α-quartz SiO2(10-10) with 7.6 vicinal silanols per nm², band of the Si-O stretch of OH bonded to Si (mixed with the motion of the slab's own bonds; the lower in wavenumber of 2 such; 5 modes per cell), A<sub>cell</sub> = 1.3 nm² by PBEsol (remark: not checked against measurements) => infrared intensity per cell for polarization perpendicular to the surface 8.7 km/mol
Si(001)-(2×1) slab with the remaining surface sites passivated by hydrogen, band of the twist of SiH2 bonded to two Si (one mode per cell) at the reacting site before the step Cl* + H* → HCl(g) (with both atoms from the first of two neighbouring top atoms that aren't dimerised (SiH-Cl and SiH-H); each site atom also has an outer H), A<sub>cell</sub> = 2.4 nm² by PBEsol (remark: not checked against measurements) => infrared intensity per cell for polarization perpendicular to the surface 0.0 km/mol